DFT results

Mo(110), with half a layer of O in threefold hollows (2×1), surface Mo atom (bonded to H, O and 10 Mo, and to S of the adsorbate; 1.1 Å below the adsorbate-free surface's top heavy atom) beside reacted H2S (split into SH (on Mo) and H (on Mo)), coverage 0.89 per nm² by PBEsol ΔSCF on r²SCAN+rVV10 geometries (remark: other products may be lower) -> Mo 3d5/2 core-level binding energy (CLBE, Fermi-level reference, aligned to one measured peak) 228.11 eV, XPS chemical shift of Mo 3d5/2 from the substrate component 0.22 eV